formula, symmetry, system, functional, remark, result
tetragonal TiHf₂Ge₂, "P4/mbm, #127", -, PBEsol, -, elastic tensor component C33 223.6 GPa; elastic tensor component C44 120.7 GPa; ν (Hill average) 0.233; longitudinal sound velocity vl (polycrystalline) 5.103 km s⁻¹; transverse elastic wave velocity in the polycrystal 3.009 km s⁻¹; Debye temperature from elastic constants 382.1 K
orthorhombic Mg₂PbCdO₄, "Pmm2, #25", -, HSE06, -, calculated min. direct gap 2.852 eV; optical transition energy (median) 7.245 eV
Zr2FeIr, P4/mmm, spins parallel, LDA, -, electronic density of states near the Fermi level (within about 0.4 eV) 0.760 states/eV per atom; DOS spin polarization near EF 20.17 %; maximum site-projected spin moment 1.052 Bohr magnetons
orthorhombic PbRh₂As, "Pmc2₁, #26", -, WC, doubtful: it includes the strain energy of another functional's geometry, heat of formation -0.2 eV per atom